First-principles data

Task: estimate the DFT-r2SCAN result for Sr₂ZrIrO₆ in Fm3̄m, No. 225.
Answer: interband contribution to ε_2 at 3 eV 0.68 and interband contribution to ε_2 at 5 eV 2.0

Q: What does DFT-r2SCAN give for La₂Pd₃AuAl₄ in P4̄m2, No. 115?
A: The interband contribution to ε_2 at 0.5 eV is 84, the interband contribution to ε_2 at 0.75 eV is 46, the interband contribution to ε_2 at 1 eV is 31, the interband contribution to ε_2 at 1.25 eV is 24, the interband contribution to ε_2 at 1.5 eV is 16 and the interband contribution to ε_2 at 2 eV is 12.

Q: What does DFT-r2SCAN give for NbNiB in Cmcm, No. 63?
A: The interband contribution to ε_2 at 0.5 eV is 44, the interband contribution to ε_2 at 0.75 eV is 40, the interband contribution to ε_2 at 1 eV is 38, the interband contribution to ε_2 at 1.25 eV is 37, the interband contribution to ε_2 at 1.5 eV is 32 and the interband contribution to ε_2 at 2 eV is 26.

Q: What does DFT-r2SCAN give for AuSbAs in P2₁3, No. 198?
A: The interband contribution to ε_2 at 0.5 eV is 69, the interband contribution to ε_2 at 0.75 eV is 36, the interband contribution to ε_2 at 1 eV is 24, the interband contribution to ε_2 at 1.25 eV is 26, the interband contribution to ε_2 at 1.5 eV is 31 and the interband contribution to ε_2 at 2 eV is 30.

Task: estimate the DFT-r2SCAN result for EuOsIrSi2 in I-4m2.
Answer: interband contribution to ε_2 at 3 eV 11 and interband contribution to ε_2 at 5 eV 7.7

Task: estimate the DFT-r2SCAN result for La₂IrSi in P2₁/m, No. 11.
Answer: interband contribution to ε_2 at 0.5 eV 49, interband contribution to ε_2 at 0.75 eV 29, interband contribution to ε_2 at 1 eV 25, interband contribution to ε_2 at 1.25 eV 25, interband contribution to ε_2 at 1.5 eV 21 and interband contribution to ε_2 at 2 eV 16

Task: estimate the DFT-r2SCAN result for Y₂PtSi₃ in Fmmm, No. 69.
Answer: interband contribution to ε_2 at 3 eV 16 and interband contribution to ε_2 at 5 eV 8.0

Q: What does DFT-r2SCAN give for Cr3AlC in Pm-3m?
A: The interband contribution to ε_2 at 0.5 eV is 5.5, the interband contribution to ε_2 at 0.75 eV is 18, the interband contribution to ε_2 at 1 eV is 13, the interband contribution to ε_2 at 1.25 eV is 9.2, the interband contribution to ε_2 at 1.5 eV is 22 and the interband contribution to ε_2 at 2 eV is 20.

Task: estimate the DFT-r2SCAN result for Ti3Fe2In in P4/mmm.
Answer: interband contribution to ε_2 at 3 eV 18 and interband contribution to ε_2 at 5 eV 11

Q: What does DFT-r2SCAN give for CuZn₂GaSe₄ in R3m, No. 160?
A: The interband contribution to ε_2 at 0.5 eV is 7.7, the interband contribution to ε_2 at 0.75 eV is 5.9, the interband contribution to ε_2 at 1 eV is 2.2, the interband contribution to ε_2 at 1.25 eV is 2.5, the interband contribution to ε_2 at 1.5 eV is 4.1 and the interband contribution to ε_2 at 2 eV is 1.8.

Q: What does r2SCAN+rVV10 give for Sr₂Pd₃BiSb₄ in P4̄m2, No. 115?
A: The interband contribution to ε_2 at 3 eV is 13 and the interband contribution to ε_2 at 5 eV is 8.3.

Task: estimate the r2SCAN+rVV10 result for Y3PTe2 in C2/m.
Answer: interband contribution to ε_2 at 3 eV 4.8 and interband contribution to ε_2 at 5 eV 9.6

Q: What does DFT-r2SCAN give for WAlGe in F222?
A: The interband contribution to ε_2 at 0.5 eV is 20, the interband contribution to ε_2 at 0.75 eV is 7.3, the interband contribution to ε_2 at 1 eV is 5.0, the interband contribution to ε_2 at 1.25 eV is 6.0, the interband contribution to ε_2 at 1.5 eV is 11 and the interband contribution to ε_2 at 2 eV is 23.

Task: estimate the DFT-r2SCAN result for MgHf₅Rh₆ in Immm, No. 71.
Answer: interband contribution to ε_2 at 3 eV 11 and interband contribution to ε_2 at 5 eV 13

Q: What does r2SCAN+rVV10 give for TlCuTeSe₃ in Cmcm, No. 63?
A: The interband contribution to ε_2 at 0.5 eV is 12, the interband contribution to ε_2 at 0.75 eV is 13, the interband contribution to ε_2 at 1 eV is 16, the interband contribution to ε_2 at 1.25 eV is 16, the interband contribution to ε_2 at 1.5 eV is 17 and the interband contribution to ε_2 at 2 eV is 23.

Q: What does DFT-r2SCAN give for Nd₃Ni₆Ga₂ in Im3̄m, No. 229?
A: The interband contribution to ε_2 at 3 eV is 12 and the interband contribution to ε_2 at 5 eV is 6.1.

Task: estimate the DFT-r2SCAN result for Rh2Ir in P-3m1.
Answer: interband contribution to ε_2 at 0.5 eV 137, interband contribution to ε_2 at 0.75 eV 75, interband contribution to ε_2 at 1 eV 55, interband contribution to ε_2 at 1.25 eV 47, interband contribution to ε_2 at 1.5 eV 46 and interband contribution to ε_2 at 2 eV 35

Q: What does DFT-r2SCAN give for MoSb₂Se in P2₁/c, No. 14?
A: The interband contribution to ε_2 at 3 eV is 20 and the interband contribution to ε_2 at 5 eV is 11.

Q: What does DFT-r2SCAN give for URh₃B in Pm3̄m, No. 221?
A: The interband contribution to ε_2 at 3 eV is 22 and the interband contribution to ε_2 at 5 eV is 14.

Q: What does DFT-r2SCAN give for Zr₆IrIn₂ in P6̄2m, No. 189?
A: The interband contribution to ε_2 at 0.5 eV is 64, the interband contribution to ε_2 at 0.75 eV is 37, the interband contribution to ε_2 at 1 eV is 28, the interband contribution to ε_2 at 1.25 eV is 22, the interband contribution to ε_2 at 1.5 eV is 22 and the interband contribution to ε_2 at 2 eV is 19.

Q: What does DFT-r2SCAN give for La₂Pt₄Sn₃Bi in P4̄m2, No. 115?
A: The interband contribution to ε_2 at 0.5 eV is 70, the interband contribution to ε_2 at 0.75 eV is 38, the interband contribution to ε_2 at 1 eV is 28, the interband contribution to ε_2 at 1.25 eV is 21, the interband contribution to ε_2 at 1.5 eV is 22 and the interband contribution to ε_2 at 2 eV is 13.

Task: estimate the DFT-r2SCAN result for ordered Zr₀.₅Ti₀.₅Nb₂ in P2/m, No. 10.
Answer: interband contribution to ε_2 at 3 eV 16 and interband contribution to ε_2 at 5 eV 15

Q: What does DFT-r2SCAN give for TaRuB in Pmma?
A: The interband contribution to ε_2 at 3 eV is 24 and the interband contribution to ε_2 at 5 eV is 13.

Task: estimate the DFT-r2SCAN result for ScNbFe2 in Fm-3m.
Answer: interband contribution to ε_2 at 0.5 eV 64, interband contribution to ε_2 at 0.75 eV 49, interband contribution to ε_2 at 1 eV 42, interband contribution to ε_2 at 1.25 eV 37, interband contribution to ε_2 at 1.5 eV 34 and interband contribution to ε_2 at 2 eV 26

Q: What does DFT-r2SCAN give for Sr₂Ir₄Ge₃As in P4̄m2, No. 115?
A: The interband contribution to ε_2 at 3 eV is 9.4 and the interband contribution to ε_2 at 5 eV is 5.7.

Q: What does r2SCAN+rVV10 give for BaRh₄Bi₁₂ in Im3̄, No. 204?
A: The interband contribution to ε_2 at 3 eV is 16 and the interband contribution to ε_2 at 5 eV is 6.4.

Q: What does DFT-r2SCAN give for Sc₂Cu₂Ga in Immm, No. 71?
A: The interband contribution to ε_2 at 0.5 eV is 41, the interband contribution to ε_2 at 0.75 eV is 47, the interband contribution to ε_2 at 1 eV is 42, the interband contribution to ε_2 at 1.25 eV is 38, the interband contribution to ε_2 at 1.5 eV is 25 and the interband contribution to ε_2 at 2 eV is 12.

Task: estimate the r2SCAN+rVV10 result for La₄BiAs₂P in P2/m, No. 10.
Answer: interband contribution to ε_2 at 3 eV 9.8 and interband contribution to ε_2 at 5 eV 8.2

Q: What does DFT-r2SCAN give for Sc₂Ni₆Si in P3̄m1, No. 164?
A: The interband contribution to ε_2 at 0.5 eV is 105, the interband contribution to ε_2 at 0.75 eV is 49, the interband contribution to ε_2 at 1 eV is 39, the interband contribution to ε_2 at 1.25 eV is 33, the interband contribution to ε_2 at 1.5 eV is 31 and the interband contribution to ε_2 at 2 eV is 23.

Task: estimate the DFT-r2SCAN result for Ti₂NbRh in P4/mmm, No. 123.
Answer: interband contribution to ε_2 at 3 eV 21 and interband contribution to ε_2 at 5 eV 11

Q: What does r2SCAN+rVV10 give for RhTi2Se6 in C2/m?
A: The interband contribution to ε_2 at 0.5 eV is 5.5, the interband contribution to ε_2 at 0.75 eV is 10, the interband contribution to ε_2 at 1 eV is 11, the interband contribution to ε_2 at 1.25 eV is 13, the interband contribution to ε_2 at 1.5 eV is 12 and the interband contribution to ε_2 at 2 eV is 11.

Q: What does DFT-r2SCAN give for La₂RuRh₃ in P6₃/mmc, No. 194?
A: The interband contribution to ε_2 at 3 eV is 21 and the interband contribution to ε_2 at 5 eV is 9.1.